Simulation summary

Within r2SCAN+SOC, Cu2YAs2 (11-20) (P-3m1, No. 164) (thickness t = 4.0 Å) is found to have a density of states within about 0.2 eV of the Fermi energy of 0.598 states/eV per atom.
Hg2Zn3S3Te2 (Cm) was studied in PET-OMat-S (machine-learned potential), where its Debye temperature ΘD from the average sound velocity equals 207.8 K.
Within SOGGA, AgTeI (0 1 0) (C2/m, No. 12) (thickness t = 4.2 Å) is found to have an IP of 5.14 eV.
ordered CdS0.4Se0.6 (1 0 0) (Imm2, No. 44) (thickness t = 6.3 Å) was studied in DFT (PBEsol), where its electron affinity (EA) equals 4.15 eV.
ordered Hf0.5Ti1.5Pd (1 1 0) (P4mm, No. 99) (thickness t = 6.6 Å) was studied in DFT (r2SCAN), where its density of states within about 0.2 eV of the Fermi energy equals 1.228 states/eV per atom.
The (001) surface of KGaSe2 (C2/c) (21.4 Å film) was studied in optB88-vdW (remark: doubtful: it includes the strain energy of another functional's geometry), where its specific surface energy equals 0.43 J/m².
ordered ScTe0.5Se0.5 (P-6m2, No. 187) was studied in PET-OMat-S (machine-learned potential), where its atomic volume equals 23.2 A^3/atom.
IrFeB (1 0 0) (Fdd2, No. 43) (thickness t = 8.4 Å) was studied in r2SCAN+rVV10, where its work function φ equals 4.95 eV.